DFT results

Compound, Symmetry, System, Method, Result, lab value
zincblende gallium arsenide, -, -, GFN1-xTB (tight binding), GH 29.58 GPa; E_VRH 75.45 GPa; elastic stiffness c11 83.74 GPa; elastic stiffness c12 42.12 GPa; elastic stiffness c44 37.45 GPa; ν (Hill average) 0.275, "shear modulus = 46.6 GPa, Young's modulus = 120 GPa (zincblende), C11 = 119 GPa (300 K), C12 = 54.8 GPa, C44 = 59.8 GPa (300 K), Poisson's ratio = 0.24"
WMoReS6, -, sheet, DFT-PBEsol, average DOS within approximately ±0.2 eV of the Fermi level 0.527 states/eV per atom, -
KGaCl2Br2, C2/m, -, HSE06@PBE, calculated energy gap 2.81 eV, -
ZrNbNi2, "Pm, no. 6", "-3.6% uniaxial strain along [010], other dimensions held", DFT (LDA), calculated energy gap 0.00 eV, -